First-principles data

With r2SCAN+rVV10, we obtain for MgPb2S2Se(11-20) surface (P3m1, #156) (4.1 Å film) an electron affinity χ of 2.7 eV.
With SevenNet-l3i5 (machine-learned potential), we obtain for Zr2PdAl2 (P4/mbm, #127) (remark: doubtful: the cell is unstable against strain in DFT) a Voigt–Reuss–Hill shear modulus of 41.32 GPa, a Hill-averaged Young's modulus of 109.7 GPa, an elastic constant C11 of 155.7 GPa, an elastic constant C12 of 105.1 GPa, an elastic constant C13 of 81.38 GPa and an elastic constant C33 of 124.6 GPa.
Calculations on MgMo2Ni2Rh (I4mm, #107) with DFT (PBEsol) yield a cell volume per atom of 13 Å³ per atom.
With r2SCAN+rVV10, we obtain for the (010) surface of CaH2PbO2Br2 (Cm) (5.8 Å film) (remark: doubtful: it includes the strain energy of another functional's geometry) a surface energy γ of 0.6 J m-2.
With BEEF-vdW, we obtain for Sr-site K (3-fold site) in Sr2Ag (C2/m, #12) (1 in 24) (remark: doubtful: it includes the strain energy of another functional's geometry) a ΔE_sub of 0.5 eV.
Calculations on Cu3Au-type NbIr3 with HSE06 hybrid DFT yield a N(E) within ~0.4 eV of EF of 0.253 states/eV per atom.
With DFT (PBEsol), we obtain for Hf3TiTa4Si4 (Amm2, #38) a N(E) within ~0.4 eV of EF of 0.504 states/eV per atom and a formation energy referenced to the I4/mmm phases of TiTaSi and HfTaSi of 9.324 meV per atom.
With HSE06 hybrid DFT, we obtain for the neutral Cs vacancy in CsZnAs (P-6m2, #187) (36-atom cell) a calculated widest gap in the density of states around EF of 1.117 eV and a calculated energy gap between occupied and unoccupied states of 0.000 eV.
Calculations on Sn substituting for Ta in Ti2Ta2C3 (P-1) (1 in 8) with SevenNet-l3i5 (machine-learned potential) yield a ΔE_sub of 3.7 eV.
With DFT (PBEsol), we obtain for LiInSe2(10-10) surface (R-3m, #166) (7.9 Å film) a work function φ of 5.2 eV.
Calculations on Si substituting for In (next to 3 As and 1 Sb) in In8As7Sb (P-4m2) (1 in 16) with HSE06 hybrid DFT yield a ΔE_sub of 1.5 eV.
With DFT (PBEsol), we obtain for P substituting for C (site 2 of 2) in Hf5C3Sn2 (C2/m) (1 in 9) (remark: doubtful) a ΔE_sub of 0.6 eV.